DFT results

formula & symmetry & case & method & remark & result \\
\hline
K2TlBr3 & Immm & (001) surface, 13.9 Å film & DFT (PBEsol) & - & calculated smallest direct gap 3.484 eV \\
trigonal Ti2HfCN2 & P-3m1 & - & HSE06 hybrid DFT & - & bulk modulus 284 GPa \\
hexagonal Sr5As3H & P63/mcm & S at the As position, substituted fraction x = 1/12 & HSE06 hybrid DFT & doubtful: it includes the strain energy of another functional's geometry & substitution energy -0.03 eV \\
Ag3Cu2Al2 & R3m & - & PET-MAD-S 1.6 (machine-learned potential) & - & lowest optical phonon at the zone centre (negative if imaginary) 41.01 cm⁻¹ \\
orthorhombic RhCuAl & Fmmm & - & r2SCAN meta-GGA & - & density of states within about 0.4 eV of the Fermi level 0.369 states/eV per atom \\
cubic Nb3In & Pm-3n & Re at the Nb position, substituted fraction x = 1/24 & HSE06 hybrid DFT & doubtful: it includes the strain energy of another functional's geometry & substitution energy 0.01 eV \\
L10 MnPd & - & Pb at the Mn position, substituted fraction x = 1/16 & DFT (PBEsol) & - & density of states within about 0.4 eV of the Fermi level 0.498 states/eV per atom; spin polarisation near the Fermi level 1.32 %; net spin moment of the cell 3.764 μB; largest spin moment on one atom 3.795 μB \\
cubic Y6Al2C & Fm-3m & (111) slab, slab thickness = 11.1 Å & HISS & doubtful: it includes the strain energy of another functional's geometry & surface energy 1.05 J/m2 \\
MgHfPtZn & F-43m & (110) surface, 4.5 Å film & DFT (PBEsol) & - & density of states within about 0.2 eV of the Fermi level 0.801 states/eV per atom \\
tetragonal YSeF & P4/nmm & O at the F position, substituted fraction x = 1/16 & DFT (PBEsol) & - & substitution energy 1.31 eV \\
monoclinic PtCuAl4 & C2/m & - & DFT (PBEsol) & - & density of states within about 0.4 eV of the Fermi level 0.342 states/eV per atom \\
monoclinic BiSAt & P21/m & - & r2SCAN+D3(BJ) & - & lattice constant a 7.095 Å; lattice constant b 4.201 Å; lattice constant c 7.380 Å \\